1. Mg2SSe (P3m1): DFT (PBEsol) volume 24 Å³/atom
2. Lu8O8STe3 (P4/mmm): MACE-MPA-0 (machine-learned potential) volume 17 Å³/atom